{"compound": "CH3C adsorbate on Ru(10-15)", "method": "rev-vdW-DF2", "smallest bond length between C of the adsorbate and Ru of the surface [Å]": 2.14, "intramolecular C–C bond length of the adsorbed species [Å]": 1.52, "max. C-H bond length (adsorbate) [Å]": 1.11}
{"compound": "a-Si3N4 with an areal density of 4.3 per nm² for NH2 and 4.3 per nm² for NH", "system": "reaction Hacac → acac* + H* (by O-H scission, opening one of the surface's Si-N bonds; Hacac = acetylacetone (enol)), 1.16 nm² cell", "method": "r2SCAN+rVV10", "remark": "not checked against measurements; its edge-sharing tetrahedra may be unusually reactive; one patch of a glass that a learned potential made; the slab has a lower form", "reaction energy to the adsorbed products, relative to the separated reactants [eV]": -0.75}
{"compound": "initially clean Si(111)-(2×2) adatom–rest-atom surface after adsorption of 15.6 H atoms per nm²", "system": "1.53 nm² cell", "method": "r2SCAN+rVV10", "remark": "a rebuilt layer, which a real surface needn't reach; from a provisional projection", "mean Si–Si back-bond ICOHP before modification (intact bonds, lifted surface Si bonded to 3 added H) [eV]": -5.51, "⟨ICOHP⟩ of intact backbonds to Si after modification (lifted surface Si bound to 3 added H) [eV]": -5.52}
{"compound": "amorphous SiO2 with 4.1 OH per nm²", "system": "reaction [C8H17O3P]H* + RuO4 → [C8H17O3P]ORuO2(OH)* at a full inhibitor layer of octylphosphonic acid (bound by OctPO3H2 + OH* → PC8H18O3* + H2O; 4.1 per nm²), less one molecule per cell,, 1.45 nm² cell, gas at 10 Pa", "method": "transition-state theory on r2SCAN+rVV10", "remark": "not checked against measurements; an unconfirmed saddle; one patch of a glass that a learned potential made; the reference layer relaxed to a lower form; the slab has a lower form; with estimated vibrations", "Arrhenius parameter Ea for the rate constant from the adsorbed state at 250 °C [eV]": 1.21, "base-10 logarithm of the Arrhenius A factor for reaction from the adsorbed precursor state in s⁻¹ at 250 °C": 12.1, "log10 of the rate constant from the adsorbed state in s⁻¹ at 250 °C": 0.4, "log10 of the rate constant of the reverse reaction in s⁻¹ at 250 °C": -3.9, "log10 of the reactive sticking probability at 250 °C": -10.2}